Computed values

According to DD-PBE0 on HSE06 geometries, Al on Zr's site next to Ta on Zr's site in monoclinic ZrO2 (P21/c) (charge +1, spin 1/2, about C1 symmetry, nucleus: Zr with 7 O at 2.04 to 2.36 Å, 2.36 Å from the atom with the most spin) (remark: a lower, rearranged state exists; the isotropic part is numerically unsure by about 3 MHz; the isotropic part lacks core polarization) has a ⁹¹Zr isotropic hyperfine coupling constant of 7.99 MHz.